Simulation summary

## B4NP2As (Pm)
r²SCANh results
remark: doubtful
calculated energy band gap: 0.93 eV

## Mg2YSbO6 (R3), lattice fixed to that of Mg2YBiO6
DD-r²SCANH results
calculated energy band gap: 6.35 eV